At the PBEsol level, Fe6CoPtNi2 [P4mm] shows a volume of 11.5 Å³ per atom. At the PBEsol level, CaCdPb [P-62m] shows a calculated band gap of 0.00 eV. At the SevenNet-l3i5 (machine-learned potential) level, a sheet of Sc2Te3 (remark: without LO-TO splitting) shows a highest zone-center phonon frequency of 229 cm⁻¹. According to PBE, Pr2Mn5Si4 [Fmmm, No. 69] has a volume of 16.5 Å³ per atom.